{"formula": "monoclinic gallia", "case": "O interstitial, charge +1, spin 1/2, about C1 symmetry, nucleus: Ga with 4 O at 1.79 to 2.05 Å, 2.39 Å from the atom with the most spin", "xc": "PBEsol on HSE06 geometries", "remark": "the isotropic part lacks core polarization", "isotropic hf interaction constant a of ⁶⁹Ga [MHz]": -5.93, "Ga-69 dipolar hyperfine constant A_dip (A∥ = A_iso + 2A_dip) [MHz]": 1.27}